Computed values

With G0W0@ωB97X-D3(BJ)//ωB97X-D3(BJ), we obtain for gaseous MoCl3(OMe) (name: trichloro(methoxo)molybdenum) (remark: not checked against measurements) a binding energy of occupied level 19, counted from the highest, with levels of like energy grouped of 23.1 eV, a binding energy of occupied level 20, counted from the highest, with levels of like energy grouped of 24.7 eV and a binding energy of occupied level 21, counted from the highest, with levels of like energy grouped of 31.4 eV.
Calculations on gaseous TaF5(NMe3) (name: pentafluoro(trimethylamine)tantalum) with G0W0@ωB97X-D3(BJ)//ωB97X-D3(BJ) (remark: not checked against measurements) yield a binding energy of occupied level 19, counted from the highest, with levels of like energy grouped of 18.0 eV, a binding energy of occupied level 20, counted from the highest, with levels of like energy grouped of 21.2 eV, a binding energy of occupied level 21, counted from the highest, with levels of like energy grouped of 24.1 eV, a binding energy of occupied level 22, counted from the highest, with levels of like energy grouped of 30.1 eV, a binding energy of occupied level 23, counted from the highest, with levels of like energy grouped of 35.5 eV and a binding energy of occupied level 24, counted from the highest, with levels of like energy grouped of 36.3 eV.